DFT results

Within TASK, H-decorated O vacancy near the interface of amorphous HfO₂ on amorphous InGaZnO₄ (6.3 Å from interface 1 on the amorphous InGaZnO₄ side) (remark: one site in one model; a metastable level in HSE06; the glass itself may hold the carrier; the passivant doesn't stay bonded at the defect; includes a wider rearrangement of the stack; its depth differs with its charge; the same calculation in HSE06 missed its lab check) is found to have a transition level above valence band of amorphous InGaZnO4 (+3/+2) of 2.38 eV and a transition level above valence band of amorphous InGaZnO4 (+2/+1) of 0.95 eV.
Within TASK, gallium substituting for silicon near the interface of amorphous SiO₂ on amorphous InGaZnO₄ (within a-SiO₂, 1.8 Å beyond interface 2, first shell of 4 O) (remark: one site in one model; one charge is only metastable; involves a charge at which the stack's own anions bond to each other; not converged with the cell's size; the same calculation in HSE06 missed its lab check) is found to have a transition level above valence band of amorphous InGaZnO4 (+1/0) of -0.38 eV and a transition level above valence band of amorphous InGaZnO4 (+1/-1) of -0.34 eV.
Within DFT-HSE06, near-interface oxygen vacancy in a-Al₂O₃/a-InGaZnO₄ (1.2 Å from interface 1 on the amorphous Al₂O₃ side) (remark: one site in one model; one charge is only metastable; the defect moves or rebonds away from this site; includes a wider rearrangement of the stack; a lower structure may be missing; this method missed its lab check) is found to have a transition level above valence band of amorphous InGaZnO4 (+2/+1) of 4.45 eV and a transition level above valence band of amorphous InGaZnO4 (+2/0) of 3.41 eV.